DFT results

[rev-vdW-DF2] MoH(EtCp)2 adsorbed on Mo(110) (remark: this method missed its lab check): formation energy (against Mo(s), CH4(g) and H2(g)) = 9.67 eV
[optB88-vdW//rev-vdW-DF2] CCH₂CH₂CH(O)CHC/Ru(0001) (remark: the same calculation in rev-vdW-DF2 missed its lab check): formation energy (against CH4(g), H2O(g) and H2(g)) = 4.54 eV